{"formula": "gas-phase reaction HfH → Hf + H", "xc": "PBE0-D3(BJ)", "remark": "not checked against measurements; spin-orbit coupling is treated only roughly", "bond dissociation energy at 298 K (as an enthalpy) [kJ mol⁻¹]": 237.2, "ΔS_rxn at 298 K and 1 bar [J/(mol K)]": 83}
{"formula": "vitreous ZrO2", "case": "one N2 molecule", "xc": "rev-vdW-DF2 on r2SCAN+rVV10 geometries", "remark": "not checked against measurements; a learned potential made the glass; for the intact gas, which may also react with the glass", "median lowest-site insertion energy E_ins (5 cells, free-gas reference, negative = bound) [eV]": 1.17}
{"formula": "amorphous-phase In2O3", "case": "O atom (bonded to 3 In; 3.52 Å from the defect) at an O vacancy (charge +2; the missing O was bonded to 3 In; nearest metals In at 2.1 Å, In at 2.1 Å, In at 2.3 Å, In at 3.5 Å and In at 3.6 Å)", "xc": "r2SCAN", "remark": "not checked against measurements; a learned potential made the glass; includes a lasting rearrangement of the glass; without the cell's charged background, about 0.2 eV higher per unit of positive charge; with the core hole its sign may differ", "O 1s binding energy shift in the initial-state approximation, relative to the O mean in the pristine film [eV]": 0.07, "O 1s binding energy shift in the initial-state approximation, relative to the same atom without the defect [eV]": 0.10}
{"formula": "asymmetric 33.6° grain boundary (-2 -13 5)/(-3 -3 2) (Σ33) in fcc Ir", "xc": "PBEsol + SOC + Landauer transport", "remark": "the same calculation in r2SCAN missed its lab check", "specific resistance [fΩ m²]": 0.693, "average electron reflection coefficient, incident from the (-2 -13 5) grain [%]": 57.9, "average electron reflection coefficient, incident from the (-3 -3 2) grain [%]": 55.5, "area-normalised Landauer conductance, G/A [×10¹⁵ S/m²]": 0.8189}
{"formula": "HfZrO4", "sg": "Pc", "case": "V_Zr-H_i, ferroelectric orthorhombic phase with alternating (001) planes of Hf and Zr, q = -1", "xc": "r2SCAN", "Q_O (Bader, single atom at r = 1.6 Å from the defect centre) [e]": -1.35, "Q_O (Bader, single atom at r = 1.9 Å from the defect centre) [e]": -0.64, "Q_O (Bader, single atom at r = 2.0 Å from the defect centre) [e]": -1.28, "Q_O (Bader, single atom at r = 2.3 Å from the defect centre) [e]": -1.28, "Q_O (Bader, single atom at r = 2.4 Å from the defect centre) [e]": -0.77, "Q_O (Bader, single atom at r = 2.8 Å from the defect centre) [e]": -1.32}
{"formula": "perovskite BaTiO3 with 1 Ti for Ba and 1 Ba vacancy in 8 formula units", "case": "lowest arrangement found, stress-free, space group Pm", "xc": "DD-PBE0 on r2SCAN+rVV10 geometries", "remark": "not checked against measurements", "calculated band-gap energy [eV]": 3.37}
{"formula": "amorphous InGaZnO4 (cooled at 270 K/ps)", "case": "Ga atom (bonded to 4 O; 3.16 Å from the defect) at an O vacancy holding two H (charge +2; as one H on metal and a hydroxyl; the missing O was bonded to 2 In, 1 Ga and 1 Zn; nearest metals Ga at 1.7 Å, Zn at 2.2 Å, In at 2.3 Å, In at 2.3 Å and In at 3.7 Å)", "xc": "LAK on r2SCAN geometries", "remark": "such values missed their lab check; a learned potential made the glass", "nuclear quadrupole coupling constant C_Q of ⁷¹Ga [MHz]": -7.6}
{"formula": "monoclinic HfO2", "case": "Ni_i, charge +2, atom: Hf with 7 O at 2.04 to 2.20 Å, 3.0 Å from the defect", "xc": "HSE06 ΔSCF on r2SCAN geometries", "remark": "such values missed their lab check, which had only other elements; the frozen core may make Hf's shifts 10 to 20% too large", "change in hafnium 4f binding energy from its perfect-crystal value [eV]": 0.63}
{"formula": "amorphous SiO2 surface with 4.1 OH groups per nm²", "case": "band of the O-H stretch of weakly hydrogen-bonded OH bonded to Si (one mode per cell) at the reacting site after the step O-H* + SiCl4 → O-SiCl3* + HCl, cell covering 1.5 square nanometres", "xc": "rev-vdW-DF2", "remark": "one small patch, and a learned potential made the glass; the product may have lower forms", "average interatomic distance in the bonds that stretch [Å]": 0.978}
{"formula": "gas-phase reaction Al(CH3)2Cl → Al(CH3)Cl + CH3", "xc": "a collision-limit estimate on ωB97M(2)//PBE0-D3(BJ) with Lindemann falloff", "remark": "not checked against measurements", "log10(k_max / s⁻¹) at 300 °C in 100 Pa N2, with k_max an upper bound on the rate constant": -14.4}
{"formula": "bare cubic TaN(100), distorted", "case": "surface Ta atom (bonded to 5 N, and to O of the adsorbate; 0.7 Å below the adsorbate-free surface's top heavy atom; one of 2 alike) beside intact adsorbed acetylacetone (enol), coverage 0.65 per nm²", "xc": "r2SCAN+rVV10", "remark": "the thin slab distorts; the surface is metastable, as it has a lower form; at best metastable, as a reacted form is lower", "min. Ta-N bond distance [Å]": 2.18, "max. Ta-N bond distance [Å]": 2.23, "tantalum–oxygen bond distance to the adsorbate [Å]": 2.23}
{"formula": "Si(111), with one H on each top Si atom", "case": "etch step (*Si)GeF3 + HF(g) → *SiH + GeF4(g) (HF breaking the last Ge-Si back bond), 1.15 nm² cell", "xc": "HSE06-D3(BJ)//r2SCAN+rVV10", "remark": "not checked against measurements", "binding energy of the reactant to the surface (negative if bound) [eV]": -0.31, "ΣE(isolated products) − ΣE(isolated reactants) [eV]": 0.54, "reaction energy from separated reactants to adsorbed products [eV]": 0.31, "desorption energy of the gas-phase product [eV]": 0.23}
{"formula": "amorphous SiOCN with 11% H (modelled as Si40O40N18C10H14)", "case": "reaction Si-C + HF → Si-F + H-C of one molecule with one Si-C bond, at one 1.84 Å bond picked for a low transition state, with the attacked Si bonded to 2 O, 1 N and 1 C, and the leaving C to 4 Si at angles of 96°, 103° and 119° to the bond", "xc": "r2SCAN+rVV10", "remark": "not checked against measurements; the glass is a bond-switching model", "relative energy ΔE of the reactant complex (free gas + empty glass = 0) [eV]": -0.53}
{"formula": "RuAl(110) (clean surface)", "case": "Cl atom (bonded to B) of intact adsorbed BCl3, surface coverage 1.00 nm⁻²", "xc": "r2SCAN ΔSCF on r2SCAN+rVV10 geometries", "remark": "not checked against measurements; at best metastable, as a reacted form is lower", "initial-state term of ΔEB(Cl 2p3/2) relative to Cl attached to B in BCl3 gas, after adding the work function Φ of the adsorbate-free surface [eV]": 0.94}
{"formula": "Rh", "sg": "Fm-3m", "case": "jump of one solute Ni atom into a neighboring Rh vacancy, jump distance 2.69 Å, fractional displacement (0, 0.5, 0.5)", "xc": "RPBE + a wind-force scattering model", "remark": "the same calculation in r2SCAN missed its lab check; not relaxed in its magnetic state; the calculated sign isn't robust; its sign is often wrong in transition metals", "wind effective charge–resistivity product K for current along the hop direction (negative if the atom is pushed with the electrons) [μΩ·cm]": -13}
{"formula": "TaP", "sg": "I41md", "case": "slip by [100] on (010), between atomic planes 1.66 Å apart", "xc": "LDA on r2SCAN geometries", "remark": "not checked against measurements", "γ_usf with in-plane atomic positions held fixed and relaxation along the plane normal [mJ/m²]": 2988}
{"formula": "gaseous germanium tetrabromide (GeBr4)", "case": "Br atom (bonded to Ge; one of 4 alike), isolated molecular species", "xc": "r2SCAN ΔSCF on r2SCAN+rVV10 geometries", "Br 3d5/2 core-electron binding energy (CEBE) relative to vacuum after calibration to a single measured line [eV]": 76.39, "Br 3d5/2 core-level shift with respect to H-bound Br in gaseous HBr [eV]": -0.97, "initial-state contribution to the Br 3d5/2 core-level shift relative to Br bonded to H in gas-phase HBr [eV]": 0.36, "Br 3d5/2 core-level shift minus its initial-state part, relative to Br bonded to H in gas-phase HBr [eV]": -1.33}
{"formula": "Al substituting for Co at the coincidence interface of Si-terminated CoSi2(111) with Ru(0001)", "case": "area per solute 0.86 nm², surface cell ratio 7:13, relative rotation 5.2°, residual Ru strain 2% / 2%", "xc": "r2SCAN", "remark": "this method missed its lab check; an idealized interface, with no sites tried inside the Ru; the conductor would break within itself first", "effect of solute on work of separation, per solute atom, Rice-Wang (positive = cohesion-enhancing, negative = embrittling), CoSi2-side fracture surface carrying the solute [eV]": 0.07, "change in Griffith work of interfacial separation due to the solute, per unit area, solute on the CoSi2 free surface after cleavage [J m-2]": 0.01}
{"formula": "gaseous SiPh(OMe)⁻", "case": "doublet, anion of: methoxo(phenyl)silicon", "xc": "ωB97X-D3(BJ)", "ZPE correction [eV]": 3.584}
{"formula": "hydroxylated anatase TiO2(001) slab with 4.7 terminally bound OH per nm² of surface", "case": "reacted HfCp(NMe2)3 (turned into C11H24HfN3 (with H from the slab, on O)), surface coverage 0.78 nm⁻²", "xc": "r2SCAN on r2SCAN+rVV10 geometries", "remark": "the real surface's full reconstruction is left out; other products may be lower", "ΔVL on adsorption with respect to the adsorbate-free substrate [eV]": -0.67}
{"formula": "H-decorated MoS2 single layer, 2.9 H adatoms per nm²", "case": "simulation cell with a 1.40 nm² cross-section parallel to the surface", "xc": "rev-vdW-DF2//r2SCAN+rVV10", "vacuum-level shift ΔE_vac from the unmodified surface, with the slab-interior potential as reference [eV]": -0.12}
{"formula": "clean Ru(0001)", "xc": "PBEsol on r2SCAN+rVV10 geometries", "WF [eV]": 5.17}
{"formula": "Si on C's site near the interface of SiO2 on 4H-SiC(1-100)", "case": "0.2 Å into the amorphous SiO2 from interface 1, at a site bonded to 1 O + 3 Si", "xc": "HSE06", "remark": "one site in one model", "total spin magnetization in charge state -2 [Bohr magnetons]": 0.00, "distance from the Si atom to its nearest bonded neighbor, O, in the -2 charge state [Å]": 1.747, "IAO charge of the Si atom, charge state -2 [e]": 0.06}
{"formula": "bare silicon (001) wafer surface, 2×1 reconstructed", "case": "reaction SnH4(g) → SnH3* + H* (dissociative adsorption) at neighbouring atoms of two dimers in one row (bare Ge and bare Ge), cell cross-section 2.36 nm² parallel to the surface", "xc": "transition-state theory on r2SCAN+rVV10", "remark": "this method missed its lab check on barriers; a barrierless path may exist; a state with two lone dangling bonds may have a lower, spin-polarized form", "log10 k_ads→TS (k in s⁻¹) at 1000 °C": 11.2}
{"formula": "NO adlayer on the Ru/Si-terminated RuSi(110) surface (CsCl structure)", "case": "0.97 nm² of surface per periodic cell", "xc": "optB88-vdW//rev-vdW-DF2", "remark": "not checked against measurements", "coverage-averaged adsorption energy at 1.0/nm², per adsorbate, negative when stable [eV]": -1.97, "coverage-averaged adsorption energy at 4.1/nm², per adsorbate, negative when stable [eV]": -1.83, "coverage-averaged adsorption energy at 6.2/nm², per adsorbate, negative when stable [eV]": -1.75, "coverage-averaged adsorption energy at 8.2/nm², per adsorbate, negative when stable [eV]": -1.69, "coverage-averaged adsorption energy at 9.3/nm², per adsorbate, negative when stable [eV]": -1.64, "coverage-averaged adsorption energy at 10.3/nm², per adsorbate, negative when stable [eV]": -1.51}
{"formula": "gaseous CoClBr2", "case": "name: dibromochlorocobalt", "xc": "ωB97M-V//ωB97X-D3(BJ)", "remark": "not checked against measurements; unsure, as CCSD(T) disagrees; an electronic state is unsure", "AIE (cation rearranges) [eV]": 9.59}
{"formula": "the gas-phase reaction Si(iPr)Cl3 → SiCl3 + iPr", "xc": "a collision-limit estimate on r2SCAN-D4//PBE0-D3(BJ)", "remark": "not checked against measurements", "log10 k∞ (s⁻¹), upper bound, 200 °C": -16.0, "log10 k∞ (s⁻¹), upper bound, 300 °C": -9.7, "log10 k∞ (s⁻¹), upper bound, 400 °C": -5.3}
{"formula": "BN", "sg": "F-43m", "case": "O_N, optimal growth conditions for doping, O at -4.1 eV and N at -2.44 eV on a chemical-potential scale where the pure elements are 0", "xc": "r2SCAN with HSE06 band edges", "remark": "not checked against measurements", "defect formation energy at the valence band maximum (q = +1) [eV]": -1.48, "defect formation energy at the valence band maximum (q = -1) [eV]": 9.57, "ΔHf (EF = E_VBM + Eg/2) [eV]": 1.42}
{"formula": "O vacancy with added 2 H near the interface of amorphous Al2O3 on β-Ga2O3(-201)", "case": "1.1 Å into the β-Ga2O3 from interface 1", "xc": "r2SCAN", "remark": "one site in one model; the passivant doesn't stay bonded at the defect; this method missed its lab check", "O-H bond length, charge state +4 [Å]": 0.973, "harmonic wavenumber of the O-H stretching vibration for charge state +4 [1/cm]": 3581, "anharmonic O-H stretch wavenumber, charge state +4 [1/cm]": 3364, "harmonic vibrational frequency of the O-D stretch, charge +4 [1/cm]": 2607, "anharmonic O-D stretch wavenumber at charge state +4 [1/cm]": 2492}
{"formula": "OH-terminated amorphous Al2O3 (7.2 OH nm⁻²)", "case": "reaction C6H6O3P* + H* → C6H6 + HO3P* at a full inhibitor layer of phenylphosphonic acid (bound by PhPO3H2 + OH* → PC6H6O3* + H2O; 3.6 per nm²), cell footprint 1.11 nm²", "xc": "transition-state theory on optB88-vdW//r2SCAN+rVV10", "remark": "r2SCAN+rVV10 missed its lab check on layers' densities and losses; a higher saddle may lie on the way; one patch of a glass that a learned potential made; the loss may only thin the layer; the slab has a lower form", "log10 of the net turnover frequency in s⁻¹ at 150 °C, neglecting competing reactions": -18.3, "log10 of the net turnover frequency in s⁻¹ at 250 °C, neglecting competing reactions": -12.3, "log10 of the net turnover frequency in s⁻¹ at 350 °C, neglecting competing reactions": -8.2, "log10 of the net turnover frequency in s⁻¹ at 450 °C, neglecting competing reactions": -5.3}
{"formula": "cleavage of bromine from surface-bound SiBrCl, with SiCl and Br both staying adsorbed, on C54-TiSi2(111) terminated by silicon", "xc": "r2SCAN+rVV10//rev-vdW-DF2", "remark": "the same calculation in rev-vdW-DF2 missed its lab check; the saddle has no imaginary mode on a rigid slab; the saddle is mainly another motion than the bond's breaking", "ETS − EIS, with the adsorbed reactant as initial state [eV]": 0.55}
{"formula": "gas-phase dissociative electron attachment e⁻ + MgMe(OH) → MgMe + OH⁻", "xc": "PBE0-D3(BJ)//ωB97X-D3(BJ)", "remark": "not checked against measurements", "Eth (thermochemical, 0 K) [eV]": 2.90}